surface reaction HCOOH_ads → HCOO_ads + H_ads on Mo(110) with 2.7 × 10¹⁴ cm⁻² of preadsorbed CH2CHCH2, 1.12 nm² cell | harmonic transition-state theory on optB88-vdW//rev-vdW-DF2 (remark: the same calculation in rev-vdW-DF2 missed its lab check on clean surfaces' barriers; further bonds break past the saddle) | log10 of the forward rate constant in s⁻¹ (200 °C) 9.9 | log10 of the forward rate constant in s⁻¹ (300 °C) 10.5 | log10 of the backward rate constant in s⁻¹ (300 °C, per site at unit coverages) -1.2
the reaction N(CH3)2* → CH3N* + CH3* on Al-terminated D023-ZrAl3(110) | harmonic transition-state theory on optB88-vdW//rev-vdW-DF2 (remark: the same calculation in rev-vdW-DF2 missed its lab check on barriers) | log10 of the forward rate constant in s⁻¹ (200 °C) -6.7 | log10 of the forward rate constant in s⁻¹ (300 °C) -3.0 | log10 of the forward rate constant in s⁻¹ (400 °C) -0.4 | log10 of the backward rate constant in s⁻¹ (300 °C, per site at unit coverages) -7.0
AlH3Cl(ads) → AlH3(ads) + Cl(ads) on RuAl(110) with mixed Al/Ru termination | harmonic transition-state theory on optB88-vdW//rev-vdW-DF2 (remark: the same calculation in rev-vdW-DF2 missed its lab check on barriers; the saddle is mainly another motion than the bond's breaking) | log10 of the forward rate constant in s⁻¹ (200 °C) 11.9 | log10 of the forward rate constant in s⁻¹ (300 °C) 12.0 | log10 of the forward rate constant in s⁻¹ (400 °C) 12.1 | log10 of the backward rate constant in s⁻¹ (300 °C, per site at unit coverages) 8.9
hydrogen transfer to the surface (SiH2I2* → SiHI2* + H*) on tetragonal WSi2(112) with Si termination and an initial Si adatom density of 14.5 nm⁻², 1.24 nm² cell | harmonic transition-state theory on rev-vdW-DF2 (remark: this method missed its lab check on clean surfaces' barriers; the surface itself rearranges; the layer rearranges into a lower form than its reference; an adsorbed state may be short-lived; the search may have missed a lower arrangement of the layer) | log10 of the forward rate constant in s⁻¹ (200 °C) 9.7 | log10 of the forward rate constant in s⁻¹ (300 °C) 10.2 | log10 of the forward rate constant in s⁻¹ (400 °C) 10.5
splitting of chemisorbed CH3 into adsorbed CH2 and a hydrogen adatom on Al-terminated NiAl(100) | harmonic transition-state theory on RPBE//rev-vdW-DF2 | log10 of the forward rate constant in s⁻¹ (200 °C) -1.5 | log10 of the forward rate constant in s⁻¹ (300 °C) 0.8 | log10 of the forward rate constant in s⁻¹ (400 °C) 2.5 | log10 of the backward rate constant in s⁻¹ (300 °C, per site at unit coverages) 0.3
Al(CH3) + H → Al + CH4 (all species adsorbed on Al-terminated Ni2Al3(10-11)) | harmonic transition-state theory on RPBE//rev-vdW-DF2 | log10 of the forward rate constant in s⁻¹ (200 °C, per site at unit coverages) -6.2 | log10 of the forward rate constant in s⁻¹ (300 °C, per site at unit coverages) -2.8 | log10 of the forward rate constant in s⁻¹ (400 °C, per site at unit coverages) -0.4 | log10 of the backward rate constant in s⁻¹ (300 °C, per site at unit coverages) -2.1
reaction AlH3(N(CH3)3)* → AlH2(N(CH3)3)* + H* on Al/Cu-terminated η2-CuAl(001) (axes b < c < a) | harmonic transition-state theory on rev-vdW-DF2 (remark: this method missed its lab check on barriers) | log10 of the forward rate constant in s⁻¹ (200 °C) 7.0 | log10 of the forward rate constant in s⁻¹ (300 °C) 8.1 | log10 of the forward rate constant in s⁻¹ (400 °C) 8.9 | log10 of the backward rate constant in s⁻¹ (300 °C, per site at unit coverages) 9.7 | log10 of the reaction probability per collision from the gas (300 °C) 0.0
the reaction Ni(Me-amd)2* + O* → Ni(CH3NC(CH3)NCH2)(Me-amd)* + OH* on Ni(111), Me-amd: N,N'-dimethylacetamidinate | harmonic transition-state theory on RPBE//rev-vdW-DF2 (remark: the barrier may be too low, as DFT didn't follow the whole path) | log10 of the forward rate constant in s⁻¹ (200 °C, per site at unit coverages) 1.5 | log10 of the forward rate constant in s⁻¹ (300 °C, per site at unit coverages) 3.6 | log10 of the forward rate constant in s⁻¹ (400 °C, per site at unit coverages) 5.0 | log10 of the backward rate constant in s⁻¹ (300 °C, per site at unit coverages) 4.2
reaction Si3H8* → SiH3SiH2SiH2* + H* on Si-terminated MnP-type RhSi(011) (axes b < a < c) precovered with 4.4 PF3 per nm², 1.58 nm² cell | harmonic transition-state theory on r2SCAN+rVV10//rev-vdW-DF2 (remark: the same calculation in rev-vdW-DF2 missed its lab check on clean surfaces' barriers; it may split as it lands; the saddle has no imaginary mode on a rigid slab) | log10 of the forward rate constant in s⁻¹ (200 °C) 11.9 | log10 of the forward rate constant in s⁻¹ (300 °C) 11.7 | log10 of the forward rate constant in s⁻¹ (400 °C) 11.6
C–H activation step 1,3-CHD(ad) → c-CH2CHCHCHCHCH(ad) + H(ad) on iridium (100), chd: 1,3-cyclohexadiene | harmonic transition-state theory on rev-vdW-DF2 (remark: this method missed its lab check on barriers) | log10 of the forward rate constant in s⁻¹ (200 °C) 12.5 | log10 of the forward rate constant in s⁻¹ (300 °C) 12.6 | log10 of the forward rate constant in s⁻¹ (400 °C) 12.7 | log10 of the backward rate constant in s⁻¹ (300 °C, per site at unit coverages) 3.6 | log10 of the reaction probability per collision from the gas (300 °C) 0.0
reaction Ru(EtCp)(dmpd)* → Ru(cyclo[C(CH2CH3)CCHCHCH])(dmpd)* + H* on Ru(10-15) precovered with 1.2 (EtCp) per nm², 1.69 nm² cell, dmpd: 2,4-dimethylpentadienyl | harmonic transition-state theory on r2SCAN+rVV10//rev-vdW-DF2 (remark: the same calculation in rev-vdW-DF2 missed its lab check on clean surfaces' barriers; may be too fast, as any rise to the separated fragments isn't counted) | log10 of the forward rate constant in s⁻¹ (200 °C) 2.0 | log10 of the forward rate constant in s⁻¹ (300 °C) 3.8 | log10 of the forward rate constant in s⁻¹ (400 °C) 5.1 | log10 of the reaction probability per collision from the gas (300 °C, if the layer doesn't block it) 0.0
the reaction SiH3Cl* → SiH3* + Cl* on Si-terminated NbSi2(10-12) precovered with 6.5 Br per nm², 1.53 nm² cell | harmonic transition-state theory on r2SCAN+rVV10//rev-vdW-DF2 (remark: the same calculation in rev-vdW-DF2 missed its lab check on clean surfaces' barriers; the surface itself rearranges; only an estimate, as no saddle converged) | log10 of the forward rate constant in s⁻¹ (200 °C) -0.5 | log10 of the forward rate constant in s⁻¹ (300 °C) 1.4 | log10 of the forward rate constant in s⁻¹ (400 °C) 2.8 | log10 of the backward rate constant in s⁻¹ (300 °C, per site at unit coverages) 4.6 | log10 of the reaction probability per collision from the gas (300 °C, if the layer doesn't block it) -11.5
reaction Ti(N(CH3)2)3(Cp)* → Ti(cyclo[CCHCHCHCH])(N(CH3)2)3* + H* on Si-terminated C54-TiSi2(111) precovered with 13.2 H per nm², 1.82 nm² cell | harmonic transition-state theory on r2SCAN+rVV10//rev-vdW-DF2 (remark: the same calculation in rev-vdW-DF2 missed its lab check on clean surfaces' barriers; the surface itself rearranges; the layer rearranges into a lower form than its reference; the layer has a lower arrangement that the search missed; counts from the reactant's rearranged layer; the top may be too high, as its layer is in a higher form than the reactant's; the search may have missed a lower arrangement of the layer; may include a further rebuilding of the surface; may be too fast, as any rise to the separated fragments isn't counted) | log10 of the forward rate constant in s⁻¹ (200 °C) -0.8 | log10 of the forward rate constant in s⁻¹ (300 °C) 1.1 | log10 of the forward rate constant in s⁻¹ (400 °C) 2.3
reaction Ni(CH3N(CH3)CH2C(CH3)O)(dmap)* → Ni(dmap)* + CH3N(CH3)CH2C(CH3)O* on Ni-terminated δ-Ni2Si(100) (axes b < a < c), dmap: 1-dimethylamino-2-propoxide | harmonic transition-state theory on r2SCAN+rVV10//rev-vdW-DF2 (remark: the same calculation in rev-vdW-DF2 missed its lab check on barriers) | log10 of the forward rate constant in s⁻¹ (200 °C) 7.9 | log10 of the forward rate constant in s⁻¹ (300 °C) 8.9 | log10 of the forward rate constant in s⁻¹ (400 °C) 9.6 | log10 of the backward rate constant in s⁻¹ (300 °C, per site at unit coverages) 4.1
the reaction Al(CH3)I* → AlI* + CH3* on Al/Cu-terminated θ-CuAl2(101) | harmonic transition-state theory on rev-vdW-DF2 (remark: this method missed its lab check on barriers) | log10 of the forward rate constant in s⁻¹ (200 °C) 4.2 | log10 of the forward rate constant in s⁻¹ (300 °C) 5.5 | log10 of the forward rate constant in s⁻¹ (400 °C) 6.4 | log10 of the backward rate constant in s⁻¹ (300 °C, per site at unit coverages) 6.9
the reaction Ni(acac)2* → Ni(acac)* + acac* on Ni/Si-terminated NiSi(111) precovered with 7.8 Ni per nm², 1.54 nm² cell, acac: acetylacetonate | harmonic transition-state theory on rev-vdW-DF2 (remark: this method missed its lab check on clean surfaces' barriers; the surface itself rearranges; DFT didn't follow the whole path; may be too fast, as any rise to the separated fragments isn't counted) | log10 of the forward rate constant in s⁻¹ (200 °C) 5.2 | log10 of the forward rate constant in s⁻¹ (300 °C) 6.7 | log10 of the forward rate constant in s⁻¹ (400 °C) 7.7 | log10 of the reaction probability per collision from the gas (300 °C) 0.0
reaction SiH2Cl2* → SiHCl2* + H* on Co/Si-terminated CoSi(100) precovered with 1.9 (EtCp) per nm², 1.56 nm² cell | harmonic transition-state theory on rev-vdW-DF2 (remark: this method missed its lab check on clean surfaces' barriers; it may split as it lands) | log10 of the forward rate constant in s⁻¹ (200 °C) 11.2 | log10 of the forward rate constant in s⁻¹ (300 °C) 11.6 | log10 of the forward rate constant in s⁻¹ (400 °C) 11.9
surface step Ti(CH3)Cl3* + H* ⟶ Ti(CH3)Cl2* + HCl* on Al3Ti(110) terminated by Al | harmonic transition-state theory on RPBE//rev-vdW-DF2 (remark: DFT didn't follow the whole path) | log10 of the forward rate constant in s⁻¹ (200 °C, per site at unit coverages) -3.3 | log10 of the forward rate constant in s⁻¹ (300 °C, per site at unit coverages) -0.2 | log10 of the forward rate constant in s⁻¹ (400 °C, per site at unit coverages) 1.9 | log10 of the backward rate constant in s⁻¹ (300 °C, per site at unit coverages) 8.8
the reaction TaI2* → TaI* + I* on Al-terminated Al3Ta(110) precovered with 17.2 Al per nm², 1.4 nm² cell | harmonic transition-state theory on r2SCAN+rVV10//rev-vdW-DF2 (remark: the same calculation in rev-vdW-DF2 missed its lab check on clean surfaces' barriers; the surface itself rearranges; an adsorbed state may be short-lived) | log10 of the forward rate constant in s⁻¹ (200 °C) 9.3 | log10 of the forward rate constant in s⁻¹ (300 °C) 10.0 | log10 of the forward rate constant in s⁻¹ (400 °C) 10.6
Co(acac)* → Co* + acac* on the Co/Si-terminated CoSi2(110) surface, acac: acetylacetonate | harmonic transition-state theory on RPBE//rev-vdW-DF2 (remark: the barrier may be too low, as DFT didn't follow the whole path) | log10 of the forward rate constant in s⁻¹ (200 °C) 5.7 | log10 of the forward rate constant in s⁻¹ (300 °C) 6.8 | log10 of the forward rate constant in s⁻¹ (400 °C) 7.7 | log10 of the backward rate constant in s⁻¹ (300 °C, per site at unit coverages) 0.4
surface reaction N2H4(ads) → 2 NH2(ads) on Rh(211) with 1.7 preadsorbed acetylacetonate ligands per nm², 1.78 nm² cell, acac: acetylacetonate | harmonic transition-state theory on optB88-vdW//rev-vdW-DF2 (remark: the same calculation in rev-vdW-DF2 missed its lab check on clean surfaces' barriers) | log10 of the forward rate constant in s⁻¹ (200 °C) 10.7 | log10 of the forward rate constant in s⁻¹ (300 °C) 11.4 | log10 of the forward rate constant in s⁻¹ (400 °C) 11.8 | log10 of the backward rate constant in s⁻¹ (300 °C, per site at unit coverages) -7.3
SiH3SiH* → SiH3* + SiH* on the Sc/Si-terminated ScSi(010) surface (lattice parameters c < a < b) | harmonic transition-state theory on optB88-vdW//rev-vdW-DF2 (remark: the same calculation in rev-vdW-DF2 missed its lab check on barriers; the saddle has no imaginary mode on a rigid slab) | log10 of the forward rate constant in s⁻¹ (200 °C) 9.3 | log10 of the forward rate constant in s⁻¹ (300 °C) 9.9 | log10 of the forward rate constant in s⁻¹ (400 °C) 10.4 | log10 of the backward rate constant in s⁻¹ (300 °C, per site at unit coverages) 5.5
the reaction CH3CH2C* → CH3CHC* + H* on Si/Ti-terminated Ti5Si3(0001) | harmonic transition-state theory on rev-vdW-DF2 (remark: this method missed its lab check on barriers; the program warned about an electronic state; the barrier may be too low, as DFT didn't follow the whole path) | log10 of the forward rate constant in s⁻¹ (200 °C) 6.1 | log10 of the forward rate constant in s⁻¹ (300 °C) 7.3 | log10 of the forward rate constant in s⁻¹ (400 °C) 8.2 | log10 of the backward rate constant in s⁻¹ (300 °C, per site at unit coverages) -0.8
reaction TaHCp2(NH)* + H* → TaCp2(NH)* + H2* on N-terminated ε-TaN(10-11) | harmonic transition-state theory on rev-vdW-DF2 (remark: this method missed its lab check on barriers; the barrier may be far too high, as the path may not begin at the reactant's lowest pose; the path's real top is probably higher; probably too high; only an estimate, as no saddle converged; a reactant or product has no intact minimum) | log10 of the forward rate constant in s⁻¹ (200 °C, per site at unit coverages) -5.5 | log10 of the forward rate constant in s⁻¹ (300 °C, per site at unit coverages) -1.6 | log10 of the forward rate constant in s⁻¹ (400 °C, per site at unit coverages) 1.1
CH3C(O)O* dissociation to CH3CO* + O* at the (111) surface of platinum | harmonic transition-state theory on optB88-vdW//rev-vdW-DF2 (remark: the same calculation in rev-vdW-DF2 missed its lab check on barriers) | log10 of the forward rate constant in s⁻¹ (200 °C) -3.3 | log10 of the forward rate constant in s⁻¹ (300 °C) -0.6 | log10 of the forward rate constant in s⁻¹ (400 °C) 1.3 | log10 of the backward rate constant in s⁻¹ (300 °C, per site at unit coverages) 5.2
the reaction Sc(Me-amd)Cp2* → Sc(CH3NC(CH3)NCH2)Cp2* + H* on Al/Sc-terminated Al3Sc(111) precovered with 15.3 Al per nm², 2.03 nm² cell, Me-amd: N,N'-dimethylacetamidinate | harmonic transition-state theory on r2SCAN+rVV10//rev-vdW-DF2 (remark: the same calculation in rev-vdW-DF2 missed its lab check on clean surfaces' barriers; the surface itself rearranges; the layer rearranges into a higher form than its reference, and a lower one may exist; only an estimate, as no saddle converged; may be too fast, as any rise to the separated fragments isn't counted) | log10 of the forward rate constant in s⁻¹ (200 °C) -2.6 | log10 of the forward rate constant in s⁻¹ (300 °C) -0.1 | log10 of the forward rate constant in s⁻¹ (400 °C) 1.7 | log10 of the reaction probability per collision from the gas (300 °C) -11.8
reaction Hf(NH2)CpCl3* → HfCpCl3* + NH2* on Hf/N-terminated HfN(100) | harmonic transition-state theory on RPBE//rev-vdW-DF2 | log10 of the forward rate constant in s⁻¹ (200 °C) -0.1 | log10 of the forward rate constant in s⁻¹ (300 °C) 2.1 | log10 of the forward rate constant in s⁻¹ (400 °C) 3.6 | log10 of the backward rate constant in s⁻¹ (300 °C, per site at unit coverages) 6.7
dissociation of adsorbed SiI2OCH3 to adsorbed CH3O and SiI2 on Si-terminated HfSi(210) (lattice constants b < c < a) | harmonic transition-state theory on rev-vdW-DF2 (remark: this method missed its lab check on barriers) | log10 of the forward rate constant in s⁻¹ (200 °C) 6.6 | log10 of the forward rate constant in s⁻¹ (300 °C) 7.8 | log10 of the forward rate constant in s⁻¹ (400 °C) 8.6 | log10 of the backward rate constant in s⁻¹ (300 °C, per site at unit coverages) 5.3
the reaction MoI4* + Si* → MoI3* + SiI* on Si-terminated Mo3Si(110) precovered with 17.7 Si per nm², 1.35 nm² cell | harmonic transition-state theory on rev-vdW-DF2 (remark: this method missed its lab check on clean surfaces' barriers; the surface itself rearranges; the search may have missed a lower arrangement of the layer; the path may rise further; only an estimate, as no saddle converged) | log10 of the forward rate constant in s⁻¹ (200 °C, per site at unit coverages) 6.0 | log10 of the forward rate constant in s⁻¹ (300 °C, per site at unit coverages) 7.1 | log10 of the forward rate constant in s⁻¹ (400 °C, per site at unit coverages) 8.0 | log10 of the backward rate constant in s⁻¹ (300 °C, per site at unit coverages) -3.3